Task: estimate the ωB97X-D3(BJ) result for gaseous ZnMe(GeH3)⁺ (doublet, cation of: (germyl)(methyl)zinc).
Answer: Zn–C distance 2.015 Å, Zn–Ge distance 2.566 Å and ∠C–Zn–Ge 180 °